Simulation summary

Task: estimate the r²SCAN+rVV10 result for PtSnS3 (space group R-3).
Answer: calculated VBM–CBM gap 0.16 eV

Q: What does DFT-r2SCAN give for cubic Re4PbO12 (space group Im-3m, no. 229)?
A: The calculated VBM–CBM gap is 0.00 eV.

Task: estimate the DFT-HSE06 result for orthorhombic RbGeF3 (space group Pna2_1, no. 33).
Answer: calculated VBM–CBM gap 5.69 eV

Q: What does DFT-r2SCAN give for rhombohedral BiLuO2 (space group R-3m, no. 166)?
A: The calculated VBM–CBM gap is 0.00 eV.